Zr2TiNi3PdAs4 (space group Pm) / DFT (r2SCAN) / volume per atom: 16.3 Å^3/atom
CaHfBi2 (space group R3m) / r2SCAN+rVV10 / volume per atom: 29.8 Å^3/atom
ordered Ba0.5Sr0.5Fe2O4 (space group Imm2) / r2SCAN+U / DOS effective mass m_d* of the conduction band: 13 m0 / effective density of states in the conduction band at 300 K: 1.1e+21 cm^-3 / energy separation to the next conduction band of the same spin: 0.00 eV / hole effective mass m_p*: 3.8 m0 / density of states effective mass of holes: 3.8 m0 / N_v at 300 K: 1.9e+20 cm^-3
SrCuMnSe3 (space group P21/m) / DFT (r2SCAN) / average QTAIM charge of Sr: 1.51 e / average QTAIM charge of Cu: 0.34 e / average QTAIM charge of Mn: 1.22 e / average QTAIM charge of Se: -1.02 e